DFT results

Within TM, TiBiS2 (P-6m2, #187) (lattice fixed to that of TiBiSe2) is found to have a density of states N(E) averaged over approximately E_F ± 0.2 eV of 0.429 states/eV per atom, an average v_F of 5.481 10⁵ m/s, an electron spin polarization in an energy window around E_F of 11.37 % and a largest on-site spin moment of 0.606 Bohr magnetons.
In3S2 (R-3m, #166) (lattice fixed to that of Sc3S2) was studied in HSE06 (remark: without LO-TO splitting), where its highest Γ-point phonon frequency equals 224 cm^-1.
Within HSE12, PdAuIn2 (P-3m1, #164) ((0001) in-plane biaxial strain of -3%) is found to have a V/N of 21.0 A^3/atom.
Within PET-OMat-S (machine-learned potential), LaPt2Al (R-3m) is found to have a formation energy from the elements of -1.13 eV atom⁻¹.
Within HSE06, MgZn3STe3 (Pm, #6) is found to have a computed bandgap energy of 1.50 eV.
Within PET-OMat-S+D3(BJ) (machine-learned potential), CdGa4As4Te (R3m) is found to have a Voigt–Reuss–Hill shear modulus of 28.20 GPa, a VRH Young's modulus of 72.82 GPa, an elastic modulus C11 of 100.9 GPa, an elastic modulus C12 of 35.65 GPa, an elastic modulus C13 of 32.25 GPa and an elastic modulus C33 of 122.0 GPa.
Within SevenNet-l3i5 (machine-learned potential), ZrVBi (I4/mmm) is found to have an elastic modulus C11 of 94.80 GPa, an elastic modulus C12 of 79.20 GPa, an elastic modulus C13 of 33.11 GPa, an elastic modulus C33 of 101.1 GPa and an elastic modulus C44 of -5.12 GPa.
NaC2O2 (C2/m) was studied in GGA-PBEsol, where its electron effective mass equals 2.60 mₑ.